copper–rubidium neutral-atom pair in isolation, head-on approach along the lowest potential curve found, at the stated c.m. energy
functional: scalar-relativistic LDA
remark: not checked against measurements
distance of closest approach (at 1 eV): 1.844 Å
distance of closest approach (at 3 eV): 1.717 Å
distance of closest approach (at 10 eV): 1.507 Å
distance of closest approach (at 30 eV): 1.280 Å
distance of closest approach (at 100 eV): 1.020 Å
distance of closest approach (at 300 eV): 0.803 Å

the reaction N2* → 2 N* on Ru(0001)
functional: RPBE//rev-vdW-DF2
activation barrier from the adsorbed reactant: 1.83 eV
energy of the transition state relative to the gas-phase reactant: 1.52 eV

first intermediate in the aqueous cleavage of the Si-N bond of Si(NH2)2F-N(SiH3)2 (a cluster model of silicon nitride) by water, 3 further explicit waters, in pure water, associative path; at this point: adduct
functional: B3LYP-D4/C-PCM
Si-N distance (bond to the leaving group): 1.749 Å
Si-O distance (new bond): 2.107 Å
angle between the new bond and the bond to the leaving group: 87 degrees

amorphous Si3N4, surface groups: 4.3 NH2/nm² + 4.3 NH/nm², reaction N-H* + HfCl4 → N-HfCl3* + HCl at a full inhibitor layer of pivalic acid (bound by tBuCOOH + NH2* → C5H9O2* + NH3; 3.4 per nm²), less one molecule per cell,, surface cell area 1.16 nm², p = 10 Pa
functional: transition-state theory on ωB97M-V//r²SCAN+rVV10
remark: not checked against measurements; from a constrained structure, not a true saddle; its edge-sharing tetrahedra may be unusually reactive; one patch of a glass that a learned potential made; the slab has a lower form; the true top may be higher; with estimated vibrations
log10 of the net rate per site in s⁻¹, ignoring competing reactions (150 °C): -10.9
log10 of the net rate per site in s⁻¹, ignoring competing reactions (250 °C): -6.3
log10 of the net rate per site in s⁻¹, ignoring competing reactions (350 °C): -4.1